Calculated properties

We ran r2SCAN ΔSCF on r2SCAN+rVV10 geometries on a C atom (in C5H5FeO3; bonded to H, 2 C and Fe; one of 3 alike) of the adsorbed product of the step O-Fe(C5H5)* + O3 → O-Fe(C5H5O3)* (earlier: FeCp2 binds at O-H and loses Cp as CpH) on silanol-terminated SiO₂ (α-cristobalite, (101) face) with 4.9 single ≡Si–OH sites per nm² (coverage 0.61 × 10¹⁴ cm⁻²) (remark: its lab check passed, but had no case like this; the product may have lower forms; less sure, as electrons probably drifted into a level that the hole pulls down) and found that its C 1s binding energy (referenced to the vacuum level of the adsorbate-free surface, calibrated to one measured line) is 290.18 eV.
When S diffusion along the coincidence interface of Rh(111) with TiN(001) (lattices matched 16:11 by surface cells, in-plane rotation 4.3°, TiN lattice strained to fit by 2.4% and -0.8%) is calculated with DFT (PBEsol) (remark: the same calculation in r2SCAN missed its lab check; an idealized interface), the segregation energy relative to the most stable site in bulk Rh (negative = favourable) is -1.34 eV.
We ran HSE06 on r2SCAN geometries on amorphous Zn₂SiO₄ with one added Co atom (defect charge +2, ensemble average over cells) (remark: not checked against measurements; a learned potential made the glass) and found that its Em (10 Å, from lowest-energy site) is 1.99 eV.
We ran HSE06 hybrid DFT on Mg on In's site next to Si on In's site in bixbyite In2O3 (space group Ia-3) (charge +1, spin 1/2, on the In site with 6 O at a mean 2.18 Å and the In site with 6 O at a mean 2.19 Å, about C1 symmetry, nucleus: Si with 4 O at 1.66 to 1.70 Å, part of the defect, 2.81 Å from the atom with the most spin) (remark: a lower, rearranged state exists; the isotropic part lacks core polarization) and found that its isotropic HFCC of ²⁹Si is 3.29 MHz and its anisotropic HF interaction constant b for ²⁹Si (defined by A∥ = a + 2b) is -0.40 MHz.
When an extra H atom in amorphous Ta50C25N25 (mean over cells) is calculated with r2SCAN on a learned potential's geometries (remark: a learned potential made the glass; too high, as those sites weren't relaxed in DFT), the median relative energy of the remaining sites above the ground-state site is 1.49 eV.
When an ordered monolayer of the carboxylic acid C9H18O2 (R-COOH → RCOO* + H*, R = octyl, H* on a surface anion) on bare hex-La₂O₃(0001) (molecules packed at 2.99 per nm², 2 to a cell) is calculated with rev-vdW-DF2 (remark: this kind of calculation missed its lab check; includes a rearrangement of the surface), the monolayer height, measured from the uncoated surface's highest atom to the molecules' highest atom with H omitted is 7.7 angstrom.
We ran r2SCAN meta-GGA on the F-43m GaP host with germanium incorporated at 1.56% of the gallium lattice positions (3.9×10²⁰ cm⁻³) (neutral dopants in a periodic supercell, undoped r2SCAN lattice parameters, without SOC) (remark: not checked against measurements; its carriers are neither clearly free nor bound; the conduction band edge is ill-defined) and found that its dopant-induced shift of the lowest CBM sublevel is -0.100 eV, its spectral weight of the lowest sublevel of the split CBM is 58 %, its conduction band edge shift ΔEc on doping (second-lowest split level) is 0.047 eV and its spectral weight of the second-lowest level of the split conduction band edge is 37 %.
When Ga on Al's site next to a vacancy of N in wurtzite AlN (space group P63mc) (net spin 1 μB at charge 0 and 0 μB at charge -1, in a metastable form at charge 0) is calculated with HISS (remark: such barriers missed their lab check, and real ones can be far lower), the classical thermal barrier for electron capture from the 1D configuration-coordinate model, starting charge state 0 is 0.16 eV and the Marcus electron-capture barrier, q = 0 is 0.14 eV.
When the bond-breaking step N₂H₄* → NH₂NH* + hydrogen adatom on ruthenium (10-15) with a preadsorbed NH density of 8.9 nm⁻² (slab cell with a surface area of 1.35 nm²) is calculated with rev-vdW-DF2 (remark: this method missed its lab check on clean surfaces' barriers; any barrier to entering the layer is left out), the ETS − E(gas-phase reactant) is -0.39 eV.
When the recoil ejection of F from the surface of (110) face of silicon with F at a coverage of 2.4 nm⁻² substituting for H in an original termination of one H per outermost atom (outward normal impulse on an outermost fluorine atom bound to 1 surface silicon atom, 1.25 nm² simulation cell at 0 K) is calculated with r2SCAN meta-GGA (remark: Bader's method divides the host's own bonds unreliably), the pre-recoil average Bader net charge of the silicon atoms bonded to it is 0.87 e.
When a Zn atom (bonded to 4 O; 3.56 Å from the defect) at an O vacancy (charge 0; the missing O was bonded to 1 In and 2 Zn; nearest metals Zn at 1.7 Å, Zn at 1.8 Å, In at 1.8 Å, In at 3.2 Å and Ga at 3.5 Å) in amorphous In-Ga-Zn oxide (In:Ga:Zn = 3:1:2) is calculated with r2SCAN meta-GGA (remark: such values missed their lab check; a learned potential made the glass), the C_Q(⁶⁷Zn) is -31.1 MHz and the EFG tensor asymmetry is 0.61.
We ran HSE06 hybrid DFT on F on O's site next to La on Hf's site in HfSiO4 (space group I41/amd) (charge -1, spin 1/2, about Cs symmetry, nucleus: O with 1 Si at 1.64 Å and 2 Hf at 2.12 to 2.17 Å, 2.88 Å from the atom with the most spin) (remark: this charge is never the stable one) and found that its PAW-sphere p spin population of the atom is 0.033 electrons.